DFT results

formula & space group & system & theory & result \\
\hline
W$_{4}$Be$_{2}$C$_{5}$ & R$\bar{3}$m, #166 & - & r2SCAN & shear modulus G 271 GPa; Young modulus 647 GPa \\
NaMnWBr$_{6}$ & P312, #149 & - & r2SCAN+U & total magnetic moment per atom 0.22 Bohr magnetons per atom \\
ordered Zr$_{0.5}$Ti$_{0.5}$Be$_{2}$ & F$\bar{4}$3m, #216 & - & r2SCAN & crystallographic density D$_{x}$ 3.96 g/cc; energy above the lowest-energy combination of other phases 54 meV per atom; energy of cohesion 4.44 eV atom⁻¹; density of states at the Fermi level 0.38 per eV per atom \\
α-quartz beryllium fluoride & - & (20$\bar{2}$1)-oriented surface & r2SCAN & surface energy per unit area 0.82 J m-2 \\